Simulation summary

With GGA-PBEsol, we obtain for polar orthorhombic (Pca21) HfO2 with Pr on 18.8% of the cation sites and compensating vacancies on 4.69% of the O sites (stress-free, one quasi-random Hf26Pr6O61 cell, single domain, axis 1 the long one and 3 along the polarization as counted from fluorite) (remark: not checked against measurements; the polar phase is strongly distorted) a piezoelectric constant e33 of -0.79 C/m², a piezoelectric constant e31 of -0.88 C/m², a piezoelectric constant e32 of -0.56 C/m², a piezoelectric constant e15 of 0.09 C/m² and a piezoelectric constant e24 of 0.43 C/m².
With r2SCAN+rVV10, we obtain for the etch step CF3I(g) → CF3 (on 1 O and 1 Ti) + I (on 1 Ti), with the surface's Ti-O parted (CF3I breaking its C-I bond) on pristine (001) facet of anatase TiO2 (lateral cell area of 1.28 nm²) (remark: the surface is metastable, as it has a lower form) a zero-point correction to the activation barrier (from the adsorbed state) of -0.02 eV, a zero-point correction to the transition-state energy (relative to the separated reactants) of 0.00 eV, a zero-point correction to the adsorption energy before reaction of 0.02 eV and a zero-point correction to the reaction energy (from the separated reactants to the product) of 0.07 eV.
With rev-vdW-DF2//r2SCAN+rVV10, we obtain for a neutral S atom on Ge's site in H-covered Ge(111) (1.25 nm² slab cell) (remark: r2SCAN+rVV10 missed its lab check) a segregation energy from the eighth atomic layer to the top atomic layer, with that site's H gone to the gas as ½ H2 (negative if favourable) of -1.19 eV.
With HISS, we obtain for an O vacancy with added F near the interface of amorphous Hf0.5Zr0.5O2 on amorphous SiO2 (0.3 Å into the amorphous Hf0.5Zr0.5O2 from interface 1) (remark: one site in one model; a lower structure may be missing; not checked against measurements) a binding energy (positive if bound) relative to a free F atom (Fermi level at the VBM of amorphous Hf0.5Zr0.5O2) of 2.49 eV and a binding energy (positive if bound) relative to a free F atom (Fermi level at mid-gap of amorphous Hf0.5Zr0.5O2) of 5.55 eV.
Calculations on the reaction Sc(acac)3* → Sc(CH3C(O)CHC(CH2)O)(acac)2* + H* on Al/Sc-terminated Al3Sc(111) precovered with 15.3 Al per nm² (2.03 nm² cell, acac: acetylacetonate) with r2SCAN+rVV10//rev-vdW-DF2 (remark: the same calculation in rev-vdW-DF2 missed its lab check on clean surfaces' barriers; the surface itself rearranges; an adsorbed state may be short-lived; the layer rearranges into a higher form than its reference, and a lower one may exist) yield an activation barrier from the adsorbed reactant of 1.10 eV.
Calculations on the Ag interstitial in zircon (ZrSiO4) with HSE (remark: a lower state may be missing; the carriers may be the host's own; this method missed its lab check on levels) yield a zero phonon line (electron capture at charge +2) of 5.19 eV, a relaxation energy (electron capture at charge +2) of 1.18 eV, a mean phonon energy (electron capture at charge +2) of 74 meV, a classical barrier to nonradiative capture (electron capture at charge +2) of 3.39 eV, an emission peak if radiative (electron capture at charge +2) of 4.00 eV and an emission width at 300 K (electron capture at charge +2) of 0.74 eV.
With GGA-PBEsol, we obtain for the band of the twist of NH2 bonded to two Ir (the higher in wavenumber of 2 such; one mode per cell) at the reacting site after the step N2H4 → NH2* + NH2* (N2H4 dissociates at its N-N bond) on bare Ir(111) (1.0 nm² cell) (remark: not checked against measurements; the product may have lower forms) an infrared intensity (per cell, field normal to the surface) of 0.0 km/mol.
Calculations on MgZnO2 (Pmc2₁) with Si replacing 3.12% of the Mg atoms, a dopant density of 6.6×10²⁰ cm⁻³ (neutral dopants arranged periodically in an ordered alloy, fixed undoped r2SCAN cell, without spin-orbit interaction) with LAK on r2SCAN geometries (remark: not checked against measurements; the Fermi level is uncertain) yield a Fermi level above the conduction band edge of 1.086 eV.
With HSE06 on r2SCAN geometries, we obtain for a Ga atom (bonded to 5 O at 1.89 to 1.99 Å) in a-Ga-Zn-O (cation ratio Ga:Zn = 5:1) (defect-free, melt-quenched sample 4) (remark: such values missed their lab check; a learned potential made the glass) a quadrupole coupling C_Q of ⁷¹Ga of 8.9 MHz.
Calculations on the vapor-phase ligand metathesis of HfCl4 with BBr3 giving HfBrCl3 and BBr2Cl with ωB97M-V//ωB97X-D3(BJ) yield a Eckart tunneling factor at the highest transition state (100 °C) of 1, a Eckart tunneling factor at the highest transition state (200 °C) of 1, a Eckart tunneling factor at the highest transition state (300 °C) of 1 and a Eckart tunneling factor at the highest transition state (400 °C) of 1.
With r²SCAN, we obtain for (001) cleavage through a layer of substitutional S on Si sites in MoSi2 (space group I4/mmm, tetragonal) (C11b-type structure, S coverage 2.44 nm⁻² (1 per 4 in-plane primitive cells), neutral supercell, cut across a 1.33 Å interplanar gap, both faces Si-terminated) a traction (at a rigid opening of 2.2 Å) of 4.05 GPa.
With harmonic transition-state theory on optB88-vdW//rev-vdW-DF2, we obtain for Al(CH3)2Cl* dissociation to Al(CH3)2* and Cl* on the Al/Rh-terminated RhAl(110) surface with 15.8 preadsorbed Rh atoms per nm² (simulation cell of 1.01 nm² in the surface plane) (remark: the same calculation in rev-vdW-DF2 missed its lab check on clean surfaces' barriers; may be too fast, as any rise to the separated fragments isn't counted) a log10 of the reaction probability per collision from the gas (300 °C) of 0.0.
With PW6B95-D3(BJ)//ωB97X-D3(BJ), we obtain for a reaction intermediate (TiBr4 + GeH2 → Ti(GeH2Br)Br3, insertion, gas phase) (singlet spin state, has both the bonds the reaction breaks and those it forms, lies off the path) (remark: not checked against measurements) an enthalpy at 298 K relative to the separated reactants of -120.6 kJ/mol.
Calculations on the reaction [Co(C2H8N2)(H2O)4]³⁺ ⇌ [Co(C2H8N2)(OH)(H2O)3]²⁺ + H⁺ in aqueous solution (ligand, in any protonation state: ethylenediamine) with PBE0-D3(BJ)/SMD//B3LYP-D4 with 12 explicit outer waters (remark: the same calculation in ωB97M-V/SMD missed its lab check; the method's mean absolute error on like measurements is 2.2 log units) yield a pKa at 25 °C of 3.4.
Calculations on Sb on Si's site in Si2N2O (space group Cmc21) (net spin 1 μB at charge 0 and 0 μB at charge -1) with DD-r2SCAN (remark: such values missed their lab check) yield a relaxation energy (charge 0, from the geometry of charge -1) of 1.33 eV, a Huang Rhys factor (charge 0, from the geometry of charge -1) of 39, an effective phonon energy (charge 0, along the 0/-1 configuration coordinate) of 29 meV, a relaxation energy (charge -1, from the geometry of charge 0) of 1.44 eV, a Huang Rhys factor (charge -1, from the geometry of charge 0) of 38 and an effective phonon energy (charge -1, along the 0/-1 configuration coordinate) of 33 meV.
Calculations on antipolar orthorhombic (Pbca) ZrO2 with Ba on 6.25% of the cation sites and compensating vacancies on 3.12% of the O sites (clamped to the polar phase's (111) plane at +2% biaxial strain, in its own lowest orientation, one quasi-random Zr30Ba2O62 cell) with GGA-PBEsol (remark: not checked against measurements; the polar phase is strongly distorted) yield an energy relative to the polar Pca21 film of -1.5 meV per formula unit.
With ωB97M-V//r2SCAN+rVV10, we obtain for the reaction (O)2AlEt* + H2O → (O)2Al(OH)* + C2H6 (co-reactant's ligand exchange; following O-H* + AlEt3 → O-AlEt2* + C2H6 and then O-H* + O-AlEt2* → (O)2AlEt* + C2H6; the grafted Al is bonded to two O and one OH of the surface) on hydroxylated α-Al2O3(0001) with 15.3 bridging OH/nm² (1.37 nm² slab cell) (remark: r2SCAN+rVV10 missed its lab check on barriers) an activation barrier (from the adsorbed state) of 1.21 eV, a transition-state energy (relative to the separated reactants) of 0.59 eV and a reverse barrier (from the adsorbed products) of 2.38 eV.
With ωB97M-V/SMD//B3LYP-D4, we obtain for the aqueous cleavage of the In-As bond of In(OH)2(H2O)-AsH2 (a cluster model of InAs) by HBr (3 further explicit waters, etchant at 1 mol/L, its parts already together, a path on which the metal first binds the new group) (remark: this method missed its lab check; includes the metal's uptake of water; the metal may hold too few waters) an electronic energy of the third transition state relative to the separated reactants (In-As breaks) of -77.2 kJ/mol.
With r²SCAN, we obtain for a free-standing 0.98 nm diameter [001] nanowire of Cu3Al (space group Pmmn) (with the a axis shorter than b, 28 atoms per repeat, as Al7Cu21) a share of the bulk's bonds lost in the ideal cut (bonds of up to 3.08 Å) of 25 % and a share of undercoordinated atoms in the ideal cut of 71 %.
With PBEsol ΔSCF on r2SCAN+rVV10 geometries, we obtain for a surface O atom (bonded to H and Si, and to Ga of the adsorbate; donating an H bond to O; level with the adsorbate-free surface's top heavy atom) beside intact adsorbed GaMe3 on α-quartz SiO2(10-10) bearing 7.6 vicinal Si-OH per nm² (areal coverage of 0.76 per square nanometer) (remark: its lab check passed, but had no case like this) a core-level O 1s binding energy (from the vacuum level of the adsorbate-free surface, calibrated to one measured line) of 538.37 eV and a core-level O 1s binding-energy shift (relative to the substrate's own line) of 0.29 eV.
With r²SCAN, we obtain for Cl on O's site next to Ga on Zr's site in monoclinic ZrO2 (space group P21/c) (charge -2, on the O site with 3 Zr at 2.05 to 2.16 Å) a Bader charge of Zr (one atom 3.1 Å from the defect's centre) of 2.60 e, a Bader charge of O (mean over 2 atoms 3.4 Å from the defect's centre) of -1.31 e, a Bader charge of Zr (one atom 3.4 Å from the defect's centre) of 2.67 e, a Bader charge of O (one atom 3.5 Å from the defect's centre, the lower in value of 2 sorts there) of -1.35 e, a Bader charge of O (one atom 3.5 Å from the defect's centre, the higher in value of 2 sorts there) of -1.29 e and a Bader charge of Zr (one atom 3.6 Å from the defect's centre) of 2.63 e.
With r²SCAN, we obtain for a Zn atom (bonded to 5 O; 2.62 Å from the defect) at an O vacancy (charge +2; the missing O was bonded to 4 Zn; nearest metals Zn at 2.2 Å, Zn at 2.6 Å, Zn at 2.8 Å, Ga at 3.1 Å and Zn at 3.3 Å) in a-Ga-Zn-O (cation ratio Ga:Zn = 1:2) (remark: such values missed their lab check; a learned potential made the glass; includes a lasting rearrangement of the glass) a quadrupole coupling C_Q of ⁶⁷Zn of 21.8 MHz and a field-gradient asymmetry η of 0.39.
With RPBE//r2SCAN+rVV10, we obtain for the reaction Fe* + 3 F* + 3 CH4(g) → Fe vacancy + Fe(CH3)3(g) + 3 HF(g) at a top Fe atom (originally bonded to 5 F) on FeF3(01-12), fivefold site (lateral cell area of 1.33 nm²) (remark: r2SCAN+rVV10 missed its lab check on which materials etch) an overall reaction energy per atom removed of 6.74 eV.
Calculations on SiH2CH3* on Cl-precovered Ni-terminated δ-Ni2Si(100) (cell axes ordered b < a < c, 5.7 Cl per nm²) (simulation cell of 1.05 nm² in the surface plane) with RPBE//rev-vdW-DF2 (remark: the same calculation in rev-vdW-DF2 missed its lab check on clean surfaces; the layer rearranges into a higher form than its reference, and a lower one may exist) yield a formation energy (against CH4(g), SiH4(g) and H2(g)) of -0.11 eV and a change in adsorption energy from the clean surface (positive if weaker) of 0.82 eV.
Calculations on an isolated slab with 6 metal-atom layers built from bulk ferroelectric Pca21 ZrO2 in the (001) orientation (polar c axis, 1×2 supercell, 2 OH⁻ adsorbed on the positive surface and as many H⁺ on the negative, 2 Gd substituting for Zr and 1 O vacancy, all per 53 Å² cell, dopants in the central layers) with LDA on r2SCAN+rVV10 geometries (remark: not checked against measurements; the doped film is only metastable; includes a rearrangement of a face) yield a solution energy (taking up bixbyite Gd2O3 and giving off monoclinic ZrO2) of -0.172 eV per Gd.
Calculations on O/Si0.5Ge0.5(100)-p(2×2) (buckled dimers) at 3.3 O nm⁻², from the clean surface (lateral cell area of 1.23 nm²) with r2SCAN+rVV10 (remark: a rebuilt layer, which a real surface needn't reach; from a provisional projection; one random arrangement of the alloy) yield a mean ICOHP of the intact back bonds to Ge, Si before the modification (surface Si bonded to 1 O of the added atoms) of -5.20 eV and a mean ICOHP of the intact back bonds to Ge, Si after the modification (surface Si bonded to 1 O of the added atoms) of -5.44 eV.
Calculations on an antiparallel bilayer of GaSe-type AlS on HfS2 midway between AbC AccA and AbC BaaB stacking (site letters run upward, cations lowercase and anions uppercase, layers constrained to equal in-plane lattice constants) with HSE06-D3(BJ) on r2SCAN+rVV10 geometries (remark: not checked against measurements; sensitive to the layer spacing, which this method didn't relax) yield an energy relative to AbC AccA stacking of 22.49 meV per unit cell.
With HSE06 on r2SCAN geometries, we obtain for an O atom (bonded to 3 Ga; 3.41 Å from the defect) at an O vacancy (charge +2; the missing O was bonded to 1 In and 2 Ga; nearest metals Ga at 2.1 Å, Ga at 2.4 Å, In at 2.5 Å, Ga at 3.6 Å and Ga at 3.6 Å) in amorphous In-Ga oxide (In:Ga = 1:5) (remark: such values missed their lab check; a learned potential made the glass; includes a lasting rearrangement of the glass) a quadrupole coupling C_Q of ¹⁷O of 5.73 MHz.
Calculations on a Ga dopant on a Mg site paired with a Mg monovacancy in MgO (charge +2, spin 3/2, about C2v symmetry, nucleus: Ga with 6 O at 1.97 to 2.10 Å, part of the defect, 3.58 Å from the atom with the most spin) with DD-PBE0 on HSE06 geometries (remark: the isotropic part lacks core polarization) yield an isotropic ⁶⁹Ga hyperfine coupling a of -1.10 MHz and an axial ⁶⁹Ga hyperfine coupling b (A∥ = a + 2b) of 0.18 MHz.
Calculations on the reaction Ga* + 3 iPrOH(g) → Ga vacancy holding 3 H + Ga(OiPr)3(g) at a top Ga atom (originally bonded to 3 O) on pristine β-Ga2O3(010) (lateral cell area of 1.37 nm²) with RPBE//r2SCAN+rVV10 (remark: r2SCAN+rVV10 missed its lab check on which materials etch; the surface is metastable, as it has a lower form) yield an overall reaction energy per atom removed of -1.87 eV.
Calculations on an O atom (of a hydroxyl; neighbours In at 2.25 Å (which has 5 O), In at 2.27 Å (5 O), In at 2.51 Å (7 O); H at 0.979 Å; 0.98 Å from the defect) at interstitial H (charge +1; as a hydroxyl; nearest metals Zn at 2.5 Å, In at 2.5 Å, In at 2.8 Å, In at 2.9 Å and Ga at 2.9 Å) in amorphous oxide with a metal composition of In:Ga:Zn = 3:1:2 (broadening width 1 eV, energies corrected to reproduce the experimental peak in ZnO) with r2SCAN with half a core hole (remark: such values missed their lab check; a learned potential made the glass) yield an onset of the O K-edge absorption (where the cross-section reaches 0.25 Mb) of 532.54 eV, a centroid of the O K-edge absorption (over 528 to 548 eV) of 539.50 eV, a peak energy of the O K-edge absorption (1st of 3 peaks) of 534.2 eV, a peak energy of the O K-edge absorption (2nd of 3 peaks) of 536.7 eV and a peak energy of the O K-edge absorption (3rd of 3 peaks) of 539.4 eV.
Calculations on adsorbed O atom on I-precovered Mo(321), I precoverage 6.3 × 10¹⁴ cm⁻² (simulation cell of 1.11 nm² in the surface plane) with rev-vdW-DF2 yield a shortest bond from adsorbate O to surface Mo of 1.99 Å.